DFT results

r²SCAN predicts that La3Fe2Si2N3 (space group I4/mmm, #139) has an average La Bader charge of 1.76 e, an average Fe Bader charge of -0.02 e, an average Si Bader charge of 0.36 e and an average N Bader charge of -1.99 e. r²SCAN gives LaPt2GaSi (space group P4/nmm) an average La Bader charge of 1.66 e, an average Pt Bader charge of -1.43 e, an average Ga Bader charge of 0.36 e and an average Si Bader charge of 0.84 e. r²SCAN predicts that TiNiRhPd (space group Pmmm) has an average Ti Bader charge of 1.54 e, an average Ni Bader charge of -0.15 e, an average Rh Bader charge of -0.71 e and an average Pd Bader charge of -0.68 e. r²SCAN predicts that SrAl2 (space group P4/nmm, #129) has an average Sr Bader charge of 1.26 e and an average Al Bader charge of -0.63 e.